DFT results

When the point defect Mo_Hf in monoclinic HfO2 in P2_1/c (charge 0, spin 1, about C1 symmetry, nucleus: Hf with 7 O at 2.05 to 2.25 Å, 3.42 Å from the atom with the most spin) is calculated with HSE06 (remark: hardly checked against measurements for such a metal; the isotropic part lacks core polarization), the ¹⁷⁷Hf isotropic hyperfine parameter a_iso is 6.85 MHz and the ¹⁷⁷Hf dipolar HFC A_dip (A∥ = A_iso + 2A_dip) is 0.30 MHz.